Computed values

r²SCAN+rVV10 gives a zero-bias junction of w-Ga0.67Sc0.33N(0001) with C-terminated TiC(111) on both sides (t = 8 cation planes, chain-ordered alloy with zigzag chains of the less abundant cation, B1 TiC lattice-matched to the film by strain, single domain, numbering starting at the interface P points away from) (remark: not checked against measurements; the electrode is strained by up to 6.3%; an electrode reconstructed; an interface reacted) an out-of-plane polar cation–anion displacement in cation layer 7 of 0.58 angstrom and an out-of-plane polar cation–anion displacement in cation layer 8 of 0.61 angstrom.